Calculated properties

[PBEsol, with HSE06's band energies] cubic ordered Mg0.75Zn0.25O (Pm-3m, #221), carriers: electrons: electron mobility from full matrix elements, along the best axis = 290 cm²/(V s), weighted electron mobility, the mobility times the density-of-states mass to the power 3/2 = 48 cm²/(V s), momentum relaxation time of electrons = 51 fs, size of the Seebeck coefficient with 10¹⁸ electrons per cm³, by that model = 290 μV/K, acoustic phonons' share of the electrons' resistance, to the nearest 5% = 0.0 %, electrons' density-of-states mass on HSE06's bands = 0.30 mₑ